Simulation summary

[r2SCAN] monoclinic In2Cu2SiGeSe8 in No. 5: formation energy = -0.50 eV per atom
[r2SCAN] tetragonal Cr4Cd2SrBaO16 in No. 115: formation energy = -2.05 eV per atom
[rMS-RPBEl] WSSe in Pnma, sheet, 1 layer (remark: doubtful: it includes the strain energy of another functional's geometry): formation energy = -0.60 eV per atom
[r²SCAN+D3(BJ)-ATM] hexagonal PdYMg in No. 189: formation energy = -0.70 eV per atom
[PBEsol] monoclinic Ti6As2O in No. 12: formation energy = -1.23 eV per atom
[PET-MAD-S 1.6 (machine-learned potential)] MgPb2S3 in P-3m1: formation energy = -0.99 eV per atom
[r2SCAN] monoclinic RbCsH2BrCl3 in No. 5: formation energy = -1.40 eV per atom
[MACE-MPA-0 (machine-learned potential)] rhombohedral PdCo3Ti4 in No. 166: formation energy = -0.38 eV per atom
[LDA] trigonal SiGeBi2Te6 in No. 157: formation energy = -0.13 eV per atom
[rev-vdW-DF2] monoclinic PdHfSi in No. 11 (remark: doubtful: it includes the strain energy of another functional's geometry): formation energy = -0.97 eV per atom
[PBEsol+D3] orthorhombic LiCs2Sb in No. 63 (remark: doubtful: it includes the strain energy of another functional's geometry): formation energy = -0.61 eV per atom
[RPA@r²SCAN] monoclinic Ga2Si2O7 in No. 12: formation energy = -2.58 eV per atom
[PET-OMat-S (machine-learned potential)] triclinic Ge5SeS5 in No. 1: formation energy = -0.20 eV per atom
[r2SCAN] monoclinic Ga6InAlAs2Sb6 in No. 8: formation energy = -0.24 eV per atom
[PBEsol] hexagonal Ru3Sc3Ge2Si in No. 189: formation energy = -0.93 eV per atom
[HSE06] hexagonal AlRbPH in No. 186: formation energy = -0.54 eV per atom